r2SCAN+U gives NiCoAsO6 in P-31c a resistivity–mean free path product along the worst axis of 41.5 ×10⁻¹⁶ Ω m² and a degree of transport spin polarisation of -100 %. r2SCAN+rVV10 gives Na3LaPu2Te6 in No. 12 a minimum Pu–Te interatomic distance of 3.15 angstrom, a minimum La–Te interatomic distance of 3.21 angstrom and a minimum Na–Te interatomic distance of 3.21 angstrom. r²SCAN gives Ag2FeSnS4 in I-42m a compression modulus of 61 GPa. HSE predicts that CsTlY2Se4 in P-6m2 has a theoretical band gap of 2.23 eV. r2SCAN+rVV10 predicts that CsTl2PaBr8 in No. 10 has an atomic volume of 38.2 Å³ per atom. r2SCAN+U gives Mn4OF6 in P63mc a separation of the two highest valence bands in the VBM spin channel of 0.06 eV. r²SCAN predicts that K2AgCl2F2 in No. 64 has an effective mass of electrons of 1.80 m_0. r²SCAN gives Ti3CoAl3Si2 in No. 189 an absorptive part of the interband relative permittivity at 0.5 eV of 31, an absorptive part of the interband relative permittivity at 0.75 eV of 28, an absorptive part of the interband relative permittivity at 1 eV of 35, an absorptive part of the interband relative permittivity at 1.25 eV of 35, an absorptive part of the interband relative permittivity at 1.5 eV of 26 and an absorptive part of the interband relative permittivity at 2 eV of 21. r²SCAN gives Ca2B5O9Br in Pnn2 a ΔE_hull of 0.0 meV/atom, an E_coh of 6.45 eV per atom and a ρ_calc of 2.95 g/cm^3. HSE predicts that ordered Rb0.5K0.5VO3 in No. 15 has a theoretical minimum direct energy gap of 4.75 eV and a bandgap calculated with spin–orbit coupling (SOC) of 4.65 eV. r²SCAN gives Li3Au3Zn2 in No. 71 an Au 5d projected DOS at the Fermi level (states/eV per Au atom) of 0.048 and a Zn 3d projected DOS at the Fermi level (states/eV per Zn atom) of 0.004. r2SCAN+rVV10 shifted to the HSE06 gap predicts that CsH2I in No. 59 has a refractive index along the a axis at 589 nm of 1.71, a refractive index nb at 589 nm of 1.76 and a refractive index nc at 589 nm of 1.73. r2SCAN+U predicts that Li3Mn2Cr2O8 in No. 2 has an atomic volume of 9.4 Å³ per atom. r²SCAN predicts that HfAuB in Cmcm has a resistivity–mean free path product along the worst axis of 69.2 ×10⁻¹⁶ Ω m². r2SCAN+rVV10 predicts that C10H18O6 in No. 14 has a n(C 2p) per atom summed over filled states of 2.7, a centre of gravity of the occupied C 2p states with respect to the top of the valence band of -4.59 eV, a n(H 1s) per atom summed over filled states of 0.6, a centre of gravity of the occupied H 1s states with respect to the top of the valence band of -4.95 eV, a n(O 2p) per atom summed over filled states of 4.8 and a centre of gravity of the occupied O 2p states with respect to the top of the valence band of -3.48 eV. r²SCAN predicts that Ti3InCN in No. 164 has a mean interband ε″ (800–2500 nm) of 38. r²SCAN gives Y3IrPd2In3 in No. 189 a plasma frequency ωp of 3.82 eV, an rms electron group velocity at EF of 4.15 ×10⁵ m/s, a ρ0λ product of 15.5 ×10⁻¹⁶ Ω m², a minimum plasma energy ħω_p of 3.58 eV, a maximum plasma energy ħω_p of 4.26 eV and a product of bulk resistivity and mean free path (ρ0λ) along the optimal axis of 11.7 ×10⁻¹⁶ Ω m². r²SCAN predicts that Zr10MnBi5 in I422 has a mean Zr Bader volume of 18.9 Å3, a mean Mn Bader volume of 20.5 Å3 and a mean Bi Bader volume of 31.4 Å3. r²SCAN gives Sc6Pt5Al in P2/m a colour parameter L* of 72, a redness (a*) of 5, a colour coordinate b* of 16 and a CIE 1976 a,b chroma of 16. HSE predicts that Ag2CuF4 in No. 12 has a theoretical minimum direct energy gap of 2.58 eV. r²SCAN predicts that SrPdCuSb2 in No. 129 has a reflectivity (450 nm) of 38 %, a reflectivity (550 nm) of 25 %, a reflectivity (633 nm) of 32 % and a reflectivity (650 nm) of 36 %. r²SCAN predicts that Pd2Cu in No. 139 has a mean atoms-in-molecules (AIM) charge on Pd of -0.13 e and a mean atoms-in-molecules (AIM) charge on Cu of 0.26 e. r2SCAN+rVV10 predicts that C7H3NO4Pb in No. 14 has an electron effective mass along b of 4.5 m_0, an electron effective mass along a direction 25° from [101] of 8.7 m_0 and an electron effective mass along a direction 13° from [10−1] of 16 m_0. r²SCAN gives MnCo3 in No. 139 a C11 of 347 GPa, a C12 of 62.3 GPa, a C13 of 143 GPa, a C33 of 271 GPa, a C44 of 140 GPa and a C66 of 68.4 GPa.